First-principles data

formula & space group & functional & remark & maximum zone-center phonon frequency (no LO-TO splitting) [cm-1] \\
\hline
Hf$_{2}$CN$_{4}$ & P$\bar{3}$m1 & PBEsol & without LO-TO splitting & 2086 \\
NiRu$_{3}$Mo$_{2}$ & P$\bar{6}$m2 & r2SCAN & doubtful; without LO-TO splitting & 258 \\
Ag$_{3}$Ti$_{2}$ & P4/nmm & PBEsol & without LO-TO splitting & 286 \\
Ta4Ga2N & Pbam & PBEsol & without LO-TO splitting & 591 \\
Sc$_{4}$SbTe$_{3}$ & I4/mmm & PBEsol & without LO-TO splitting & 223 \\
Fe$_{3}$VZr$_{2}$ & P6$_{3}$/mmc & PBEsol & without LO-TO splitting & 306 \\
Ni$_{2}$PtRu & P4/mmm & PBEsol & without LO-TO splitting & 272 \\
Ga$_{2}$Mg$_{2}$S$_{2}$Se$_{3}$ & P$\bar{3}$m1 & PET-OMat-S+D3(BJ) (machine-learned potential) & without LO-TO splitting & 446 \\
Mg$_{2}$SeI$_{2}$ & P$\bar{3}$m1 & SevenNet-l3i5+D3(BJ) (machine-learned potential) & without LO-TO splitting & 254 \\
Au$_{2}$CoLa$_{5}$ & Pbam & PBEsol & without LO-TO splitting & 146 \\
Mo$_{4}$W$_{2}$TaTi$_{2}$ & C2/m & EAM (force field) & without LO-TO splitting & 274 \\
Mg4IrPtIn2 & P-6m2 & PET-OMAD-S (machine-learned potential) & without LO-TO splitting & 311 \\